## Si_Ga substitutional defect near the Si3N4/Al0.25Ga0.75N interface, polar-face model, 1.5 Å into the Al0.25Ga0.75N from interface 2, the N face, (000-1), of Al0.25Ga0.75N against Si3N4, at a site bonded to 4 N, Fermi level at the VBM of Al0.25Ga0.75N, against Si and α-Ga
HISS results
remark: one site in one model; a hybrid's energy for a metal is a doubtful reference; not checked against measurements
ΔE_f, charge state +1: -4.09 eV
ΔE_f, charge state -1: 5.17 eV

## exchange reaction IrCl(CO)3(g) + Al(C2H5)3(g) → Ir(C2H5)(CO)3(g) + Al(C2H5)2Cl(g)
r2SCAN-D4//ωB97X-D3(BJ) results
remark: not checked against measurements
ΔH‡(298 K) relative to separated reactants on the singlet surface: -50.6 kJ mol⁻¹

## baddeleyite-type HfO2, pair made of an yttrium substitutional on hafnium and a fluorine substitutional on oxygen (Y_Hf–F_O), charge -1, spin 1/2, on the O site with 3 Hf at a mean 2.08 Å, about C1 symmetry, nucleus: Hf with 7 O at 2.07 to 2.25 Å, 3.19 Å from the atom with the most spin
r2SCAN on HSE06 geometries results
remark: hardly checked against measurements for such a metal; the orbital term is left out, and may be large; the isotropic part lacks core polarization
A_iso(¹⁷⁷Hf): -25.3 MHz
dipolar ¹⁷⁷Hf hyperfine coupling constant T (A∥ = a_iso + 2T): 5.20 MHz

## In2O3 (amorphous), In atom (neighbours O at 2.10, 2.11, 2.12 and 2.16 Å; H at 1.99 Å; nearest metal In at 3.09 Å; 1.99 Å from the defect) at an O vacancy holding two H (charge 0; as two H on metals; the missing O was bonded to 4 In; nearest metals In at 2.0 Å, In at 2.2 Å, In at 2.3 Å, In at 2.4 Å and In at 3.3 Å)
HSE06 on r2SCAN geometries results
remark: such values missed their lab check, which had only other elements; a learned potential made the glass
C_Q (e²qQ/h) of ¹¹⁵In: -158 MHz
electric-field-gradient (EFG) asymmetry η: 0.12

## trigonal Ta2C (P-3m1), indium diffusing by the vacancy mechanism, Ta-site substitutional–vacancy pair, vacancy also on the Ta site
optB86b-vdW on r2SCAN geometries results
remark: the same calculation in r2SCAN missed its lab check
extrinsic diffusion activation energy (fixed vacancy concentration): 2.84 eV

## H_i defect in amorphous In-Sn oxide, cation ratio In:Sn = 9:1, -1 charge state, OH with O bonded to In×3 (2.18/2.20/2.56 Å), d(H···O) = 2.15 Å to the next O
r²SCAN results
remark: a learned potential made the glass; this method's wavenumbers just missed their lab check
ω(O-H), harmonic stretch: 3653 cm⁻¹
O-H bond length: 0.971 angstrom
QTAIM charge of H: 0.58 e

## shorted capacitor of polar (Pca21) Hf0.5Zr0.5O2 (001) on Ti-ended TiN(111) and under Al(111), 8 cation planes thick, ordered alloy, rock-salt TiN and fcc Al strained to fit the film, abrupt single-domain model, polarization counted from cubic fluorite, polarized away from the top interface, at the interface that the polarization points toward
r2SCAN+rVV10 results
remark: not checked against measurements; the top electrode is strained by up to 6.9%; an electrode reconstructed; the film became distorted at an interface; the film reconstructed here
area-normalised count of contacts from film oxygen to electrode titanium: 22.7 per nm²
d_min(O_film–Ti_electrode): 2.09 angstrom
avg. contact length, film O to electrode Ti: 2.18 angstrom
area-normalised count of contacts from film hafnium to electrode titanium: 12.6 per nm²
d_min(Hf_film–Ti_electrode): 2.87 angstrom
avg. contact length, film Hf to electrode Ti: 3.27 angstrom

## 4H-SiC, calcium substitutional on carbon (Ca_C), 4H structure, Ca displaced from the hexagonal carbon site on relaxation, defect charge +2, 1×10²⁰ defects per cm³, excluding scattering by free carriers
r2SCAN + T-matrix and Boltzmann transport results
remark: this method missed its lab check on dopants that give free carriers; the defect's scattering is probably a little low; rough, as its electronic state depends on the k-points
mean phonon scattering rate at 2 THz due solely to defect-induced IFC changes: 0.85 ns⁻¹
mean phonon scattering rate at 3 THz due solely to defect-induced IFC changes: 6.8 ns⁻¹
mean phonon scattering rate at 4 THz due solely to defect-induced IFC changes: 65 ns⁻¹
mean phonon scattering rate at 6 THz due solely to defect-induced IFC changes: 200 ns⁻¹
mean phonon scattering rate at 8 THz due solely to defect-induced IFC changes: 180 ns⁻¹
mean phonon scattering rate at 12 THz due solely to defect-induced IFC changes: 160 ns⁻¹